First-principles data

Formula & Symmetry & System & Theory & Result \\
\hline
Y2NiC2 & I4/mmm & - & r²SCAN & volume per atom 15.8 Å³ per atom \\
triclinic YBr$_{3}$(ClO$_{2}$)$_{2}$ & #2 & - & r²SCAN, of the electrons alone & optical birefringence 1.019; refractive index 2.133 \\
NaNbN2 & P2/c & - & r²SCAN & enthalpy of formation -1.00 eV per atom \\
beta-LiAsSe$_{2}$ & - & - & a fit to the RPA's screening (on r²SCAN's bands) & range-separation parameter of the model dielectric function 1.18 Å⁻¹ \\
Cu2WSe4 & I-42m & - & r²SCAN & enthalpy of formation -0.40 eV per atom \\
LiNO3 & R-3c & - & r²SCAN & clamped-ion dielectric permittivity ε(∞) 2.56; min. optical phonon freq. 137 cm^-1; highest zone-centre vibrational frequency including the LO shift 1501 cm^-1; dielectric factor 1/ε∞ − 1/ε0 in the Fröhlich coupling 0.244 \\
monoclinic Ba$_{3}$Zn$_{2}$As$_{2}$O$_{2}$ & #12 & - & G₀W₀@r²SCAN (with r²SCAN's spin-orbit coupling added) & calculated G0W0+SOC direct band gap 1.65 eV; calculated difference between the direct and fundamental band gaps (G0W0+SOC) 0.21 eV \\
triclinic LiPHF$_{5}$ & #1 & - & r²SCAN & volume per atom 10.8 Å³ per atom \\
cubic Sr$_{2}$YSbO$_{6}$ & #225 & - & a calculation of effective masses (r²SCAN on HSE06's structure, without spin-orbit coupling) & lowest hole effective mass in any crystal direction 2.08 mₑ; maximum eigenvalue of the hole effective-mass tensor 2.08 mₑ; VB1–VB2 splitting at the VBM 0.00 eV; minimum vertical separation between the two lowest conduction bands near the CBM (r2SCAN) 0.90 eV; minimum energy spacing between the highest and second-highest valence bands near the band edge 0.00 eV \\
Bi2Al4O9 & Pbam & temperature: 300, bands: hse06, carriers: holes, doping: 19 & perturbation theory (r²SCAN) & high-frequency dielectric constant used as input to AMSET 4.0 \\
orthorhombic Ca(N$_{3}$)$_{2}$ (calcium azide) & #68 & gap: own, wavelength: 589, thickness: 500 & r²SCAN with independent particles and r²SCAN's gap & ion-clamped dielectric constant within the independent-particle approximation (IPA) 3.95 \\
tetragonal LaCu$_{2}$Si$_{2}$ & #139 & - & linear response in r²SCAN & dimensionless e-ph coupling constant 0.29 \\
trigonal ordered Rb$_{0.5}$Na$_{0.5}$ZnBi & #164 & - & HSE06 with spin-orbit coupling & bandgap calculated using HSE06 with SOC 0.00 eV; E$_{inv}$ (HSE06, negative for inverted bands) -0.30 eV; HSE06 topologically non-trivial gap 0.00 eV \\
fluorite-type cobalt disilicide & - & - & r²SCAN & pressure coefficient of the highest zone-center phonon frequency 3.42 cm⁻¹ per GPa; Grüneisen parameter γ of the highest Γ-point mode 1.94; pressure coefficient of the highest-frequency Raman mode 3.59 cm⁻¹ per GPa; smallest zone-centre mode Grüneisen parameter γ$_{i}$ (ω > 50 cm⁻¹) 1.94; bulk modulus K under hydrostatic loading 197 GPa; highest zone-centre vibrational wavenumber excluding the longitudinal-optical (LO) shift 348 cm^-1 \\
monoclinic CsWO$_{3}$(OH) & #14 & - & r²SCAN & volume per atom 15.1 Å³ per atom \\
CsAgMoS4 & I-4 & - & r²SCAN+rVV10 & net magnetization 0.00 μB/atom \\